Computed values

formula  space group  case  functional  remark  result
CO adsorbed on Ru(0001) precovered with 5.9 O per nm²  -  1.02 nm² cell  rev-vdW-DF2  this method missed its lab check on clean surfaces  adsorption energy (negative if bound) -1.90 eV; change in adsorption energy from the clean surface (positive if weaker) 0.13 eV
tetragonal (P42/nmc) ZrO2 with Sc on 6.25% of the cation sites and compensating vacancies on 1.56% of the O sites  -  clamped to the polar phase's (111) plane at -2% biaxial strain, in its own lowest orientation, one quasi-random Zr30Sc2O63 cell  r2SCAN+rVV10  -  density 5.983 g/cm³; effective polar phonon frequency 212 cm-1
thermal ALD growth of molybdenum on the Mo(110) surface from sequential pulses of Mo((CH3)3CN)2(N(CH3)2)2 and then Al(CH3)3  -  doses: 10 Pa for 2 s then 100 Pa for 10 s, with 5 s purges  a mean-field microkinetic model on RPBE//rev-vdW-DF2 (worse than guessing on published processes)  this model missed its lab check; the model has no sink for the precursor's carbon, so any that stays limits growth; saturation is unsure, as dense layers rebuild the surface; no growth of Mo, with solid C favoured; that may be false, as this functional puts deposition too far uphill  net Mo growth per cycle (100 °C) 0.00 atoms/nm²; net Mo growth per cycle (200 °C) 0.00 atoms/nm²; net Mo growth per cycle (300 °C) 0.00 atoms/nm²; net Mo growth per cycle (400 °C) 0.00 atoms/nm²
gas-phase reaction Ru(C2H5)Cp(CO) + SiH3OH → RuH(OSiH3)(C2H5)Cp(CO)  -  second reactant: a molecular model of a lone silanol, in its smallest model; surface modeled: silica  ωB97M-V//ωB97X-D3(BJ)  not checked against measurements; a species has a lower, rearranged form  reaction enthalpy at 298 K 40.8 kJ/mol; Gibbs energy of reaction at 100 °C and 1 bar 107.3 kJ/mol; Gibbs energy of reaction at 200 °C and 1 bar 125.5 kJ/mol; Gibbs energy of reaction at 300 °C and 1 bar 143.8 kJ/mol; Gibbs energy of reaction at 400 °C and 1 bar 161.9 kJ/mol
bixbyite indium oxide  Ia-3  oxygen self-interstitial (O_i), charge 0, C1 symmetry, local vibrational mode: the only one, mainly a stretch of O-O  HSE06 at r2SCAN's lattice  its lab check passed, but had no case like this  harmonic wavenumber 1005 cm-1
amorphous InGaZnO4  -  Ga atom (bonded to 4 O; 3.57 Å from the defect) at an O vacancy holding two H (charge +2; as one H on metal and a hydroxyl; the missing O was bonded to 3 In and 1 Zn; nearest metals In at 1.8 Å, Zn at 2.0 Å, In at 2.4 Å, In at 2.6 Å and Ga at 3.5 Å)  LAK on r2SCAN geometries  such values missed their lab check; a learned potential made the glass; includes a lasting rearrangement of the glass  quadrupole coupling C_Q of ⁷¹Ga -12.9 MHz
ScZn12  I4/mmm  -  RPBE//rev-vdW-DF2  not checked against measurements  harmonic enthalpy of formation at 298 K -0.123 eV/atom
uncovered monoclinic HfO2 (-111)  -  reaction Hf* + 2 Al(CH3)3(g) → [2 Al in Hf's place, with 2 CH3 adsorbed]* + Hf(CH3)4(g) at a top Hf atom (originally bonded to 6 O), surface area of 1.31 nm² per cell  ωB97M-V//r2SCAN+rVV10  not checked against measurements; a state may be metastable  reaction energy of the conversion -0.36 eV
gaseous MoO2Cl2(OH2)⁻  -  doublet, in loosely held pieces, anion of: aquadichlorodioxomolybdenum  ωB97X-D3(BJ)  -  shortest Mo-O distance 1.703 Å; shortest Mo-Cl distance 2.342 Å
TiSi2(131) surface step SiH2Cl2(ad) → SiH2Cl(ad) + Cl(ad) (Strukturbericht C54, Si/Ti-terminated, cell edges a < b < c)  -  -  harmonic transition-state theory on r2SCAN+rVV10//rev-vdW-DF2  the same calculation in rev-vdW-DF2 missed its lab check on barriers; it probably has a faster way to split  log10 of the forward rate constant in s⁻¹ (200 °C) 7.9; log10 of the forward rate constant in s⁻¹ (300 °C) 8.8; log10 of the forward rate constant in s⁻¹ (400 °C) 9.4; log10 of the backward rate constant in s⁻¹ (300 °C, per site at unit coverages) -2.3; log10 of the reaction probability per collision from the gas (300 °C) 0.0
gas-phase dissociative ionization e⁻ + SnCl2(NCMe) → SnCl(NCMe)⁺ + Cl + 2 e⁻  -  NCMe: acetonitrile  PBE0-D3(BJ)//ωB97X-D3(BJ)  not checked against measurements  thermochemical threshold energy at 0 K 9.94 eV
wz-ZnO with Mg on 50% of all cation sites, added plane by plane to adjacent (0001) layers  -  Zn24Mg24O48 periodic cell, no epitaxial constraint, relaxed lattice  r2SCAN+rVV10  not checked against measurements  longitudinal sound speed along c at open circuit 7.10 km/s
amorphous Ga-Zn oxide (Ga:Zn = 1:2)  -  O atom (neighbours Ga at 1.90 Å (which has 3 O), Zn at 1.97 Å (4 O), Zn at 2.02 Å (4 O), Zn at 2.05 Å (4 O); 2.77 Å from the defect) at an O vacancy (charge +1; the missing O was bonded to 1 Ga and 3 Zn; nearest metals Ga at 1.7 Å, Zn at 1.8 Å, Zn at 2.6 Å, Zn at 2.6 Å and Zn at 3.5 Å)  r²SCAN  not checked against measurements; a learned potential made the glass; this form is never the stable one in HSE06  isotropic ¹⁷O hyperfine coupling -62.0 MHz; principal ¹⁷O hyperfine value (smallest in size) -49.8 MHz; principal ¹⁷O hyperfine value (middle in size) -50.0 MHz; principal ¹⁷O hyperfine value (largest in size) -86.1 MHz
bare Co(0001) slab  -  MoCl5 adsorbed on a full inhibitor layer of bis(dimethylamino)dimethylsilane (bound by SiMe2(NMe2)2 → SiC6H17N2* + ½ H2; 0.7 per nm²), A = 1.47 nm² per cell  transition-state theory on rev-vdW-DF2//r2SCAN+rVV10  not checked against measurements; its electronic state is in doubt; the inhibitors move aside, over an unknown barrier; with estimated vibrations  Arrhenius activation energy of molecular desorption (400 °C) 3.98 eV; log10 of the rate constant of molecular desorption in s⁻¹ (250 °C) -20.5; log10 of the rate constant of molecular desorption in s⁻¹ (400 °C) -11.9; log10 of the rate constant of molecular desorption in s⁻¹ (550 °C) -6.5
surface dissociation of adsorbed Si2 to 2 adsorbed Si atoms on the aluminum-terminated (110) facet of Al3Ta  -  -  optB88-vdW//rev-vdW-DF2  the same calculation in rev-vdW-DF2 missed its lab check  activation barrier from the adsorbed reactant 0.72 eV
Al(111) + 3.6 F/nm² (adsorbed on the bare surface)  -  reaction 1/2 F2(g) → F(surface), surface area of 0.83 nm² per cell  rev-vdW-DF2//r2SCAN+rVV10  r2SCAN+rVV10 missed its lab check; a rebuilt layer, which a real surface needn't reach  mean reaction energy (from zero up to this coverage) -4.24 eV; mean reaction energy (from 1.2 per nm² up to this coverage) -4.31 eV
reaction Cu(dmap)* → Cu(CH3N(CH3)CH2C(CH3)O)* + H* on Al-terminated θ-CuAl2(001)  -  dmap: 1-dimethylamino-2-propoxide  optB88-vdW//rev-vdW-DF2  this method puts whole depositions too far uphill  reaction energy (each species adsorbed separately) 0.44 eV
gaseous AlMe2F  -  name: fluorodimethylaluminium  CCSD(T)//ωB97X-D3(BJ)  -  vertical ionization energy 10.42 eV; adiabatic ionization energy 9.68 eV
amorphous In-Zn oxide (In:Zn = 1:1)  -  Zn atom (bonded to 4 O; 3.87 Å from the defect) at an O vacancy (charge +2; the missing O was bonded to 1 In and 3 Zn; nearest metals Zn at 2.0 Å, Zn at 2.2 Å, Zn at 2.5 Å, In at 2.6 Å and Zn at 3.4 Å)  HSE06 on r2SCAN geometries  such values missed their lab check; a learned potential made the glass  quadrupole coupling C_Q of ⁶⁷Zn 11.5 MHz
amorphous multicomponent oxide with In, Ga and Zn cations in a mole ratio of 1:3:6  -  O atom (bonded to 2 Ga and 2 Zn; 3.34 Å from the defect) at an O vacancy holding one H (charge -1; as H on metal; the missing O was bonded to 1 Ga and 2 Zn; nearest metals Ga at 1.5 Å, Zn at 1.7 Å, Zn at 1.8 Å, Zn at 2.7 Å and Ga at 3.3 Å)  r²SCAN  not checked against measurements; a learned potential made the glass; metals trap two of the electrons, and in HSE06 such forms are almost never as stable as charge +1; without the cell's charged background, about 0.2 eV higher per unit of positive charge; with the core hole its sign may differ  initial-state O 1s binding-energy shift (relative to its element's mean in the defect-free film) 0.22 eV; initial-state O 1s binding-energy shift (relative to the same atom without the defect) 0.05 eV
HfO2:Si (Pca2₁, Si on 6.25% of cation sites)  -  all stresses relaxed to zero, one SQS model Hf30Si2O64, homogeneous (not domain-wall) switching with polar and spacer layers swapped  GGA-PBEsol  not checked against measurements  switching barrier 38.1 meV per formula unit; energy of the reversed state relative to the start, with the dopants left in place 1.7 meV per formula unit; spontaneous polarization (half the charge switched along c) 42.2 μC/cm²
β-Si3N4(0001) with 6.0 OH and 6.0 NH per nm²  -  bis(ethylcyclopentadienyl)ruthenium adsorbed, 1.50 nm² cell  optB88-vdW//r2SCAN+rVV10  not checked against measurements; the slab has a lower form  molecular adsorption energy (negative if bound) -1.06 eV
interstitial H near the interface of monoclinic ZrO2(001) on amorphous SiO2  -  4.7 Å into the monoclinic ZrO2 from interface 1, bonded to 1 O at charge +1, bonded to 3 Zr at charge -1  TASK  one site in one model; a metastable level in HSE06; the H stays a proton, with its electrons on the stack's own atoms; the same calculation in HSE06 missed its lab check  transition level above valence band of monoclinic ZrO2 (+1/0) 4.64 eV; transition level above valence band of monoclinic ZrO2 (0/-1) 2.38 eV
zinc-blende gallium arsenide  F-43m  substitutional chlorine impurity at the arsenic site (Cl_As), charge +1, spin 1/2, about C3v symmetry, nucleus: As with 4 Ga at 2.45 Å, 6.16 Å from the atom with the most spin, mean of 3 alike  DD-PBE0 on HSE06 geometries  this charge is never the stable one  quadrupole coupling eQVzz/h of ⁷⁵As 2.58 MHz; net spin on the atom (in its Voronoi cell) 0.021 electrons